We ran optB88-vdW on PdCoFe₂ in Cmcm (remark: doubtful: it includes the strain energy of another functional's geometry) and found that its heat of formation is 0.1 eV per atom.
We ran PET-OMat-S (machine-learned potential) on a sheet of Ni2Ga2S4BrCl3 and found that its heat of formation is -0.6 eV per atom.